Simulation summary

formula & system & theory & result \\
\hline
second reaction intermediate of aqueous-phase cleavage of SiH(OH)2-GeH3, a SiGe cluster model, at the Si-Ge bond by HF accompanied by H3O⁺ & 3 further explicit waters, etchant at 1 mol/L, its parts already together, associative path; at this point: with the bond broken and a new group on the center & ωB97M-V/SMD//B3LYP-D4 & IAO-derived charge of the silicon center 1.76 e; q_IAO(leaving Ge) -0.27 e; bond order (Wiberg) of the new Si–F linkage 0.63 \\
third transition state in the aqueous cleavage of the Si-As bond of SiH2(OH)-AsH2 (a cluster model of arsenic-doped silicon) by NH2O⁻ & 3 further explicit waters, etchant at 1 mol/L, associative path; at this point: H transfer & ωB97M-V/SMD//B3LYP-D4 & IAO-derived charge of the silicon center 1.34 e; q_IAO(leaving As) -0.42 e \\